Task: estimate the PBE0-D3(BJ)//ωB97X-D3(BJ) result for dissociative electron attachment to gas-phase CF₃CHF producing CF₃⁻ and CHF (parent molecule: 1,2,2,2-tetrafluoroethyl radical) (remark: not checked against measurements).
Answer: minimum energy thermochemically required for the reaction at 0 K 2.57 eV

Task: estimate the ωB97M-V//ωB97X-D3(BJ) result for the gas-phase ion-pair formation e⁻ + nBuOH → nPr⁺ (rearranged) + CH2OH⁻ + e⁻ (parent molecule: 1-butanol) (remark: not checked against measurements).
Answer: minimum energy thermochemically required for the reaction at 0 K 10.92 eV

Q: What does CCSD(T)//ωB97X-D3(BJ) give for the gas-phase dissociative electron attachment e⁻ + SiMeCl2 → SiCl2 + CH3⁻ (remark: not checked against measurements)?
A: The minimum energy thermochemically required for the reaction at 0 K is 1.94 eV.

Task: estimate the B2GP-PLYP-D3(BJ)//ωB97X-D3(BJ) result for the gas-phase dissociative ionization e⁻ + SiCl3(NHMe) → SiCl2(NHMe) + Cl⁺ + 2 e⁻ (remark: not checked against measurements).
Answer: minimum energy thermochemically required for the reaction at 0 K 17.57 eV